niobium nickel silicide (NbNiSi) in Pnma by r²SCAN -> rigidity modulus 104 GPa, Young's modulus 270 GPa, negative ratio of transverse to axial strain 0.30, density ρ 7.43 g/cm³, B 222 GPa, universal anisotropy index A^U 0.23
Mg2ZnMoO6 in R3 by r²SCAN -> rigidity modulus 56.6 GPa, Young's modulus 140 GPa, negative ratio of transverse to axial strain 0.23, density ρ 4.66 g/cm³, B 78.9 GPa, universal anisotropy index A^U 1.4
intermetallic TiPdAu2 in Pmmn by r²SCAN -> rigidity modulus 60.3 GPa, Young's modulus 162 GPa, negative ratio of transverse to axial strain 0.34, density ρ 14.1 g/cm³, B 173 GPa, universal anisotropy index A^U 0.44
intermetallic Zr4VFe5 in P4/mmm by r²SCAN -> rigidity modulus 54.5 GPa, Young's modulus 141 GPa, negative ratio of transverse to axial strain 0.30, density ρ 7.29 g/cm³, B 115 GPa, universal anisotropy index A^U 0.54
intermetallic SrPt2Zn3 in P6/mmm by r²SCAN -> rigidity modulus 41.9 GPa, Young's modulus 111 GPa, negative ratio of transverse to axial strain 0.32, density ρ 10.2 g/cm³, B 99.8 GPa, universal anisotropy index A^U 0.20
intermetallic BaCaMg2Ga2 in P-3m1 by r²SCAN -> rigidity modulus 24.2 GPa, Young's modulus 58.9 GPa, negative ratio of transverse to axial strain 0.21, density ρ 3.59 g/cm³, B 33.8 GPa, universal anisotropy index A^U 0.41
La5Si2P2 in Cmce by r²SCAN+rVV10 -> rigidity modulus 30.1 GPa, Young's modulus 78.9 GPa, negative ratio of transverse to axial strain 0.31, density ρ 5.61 g/cm³, B 69.3 GPa, universal anisotropy index A^U 0.84
V5Se4S4 in C2/m by r²SCAN -> rigidity modulus 48.4 GPa, Young's modulus 118 GPa, negative ratio of transverse to axial strain 0.22, density ρ 4.77 g/cm³, B 69.7 GPa, universal anisotropy index A^U 0.26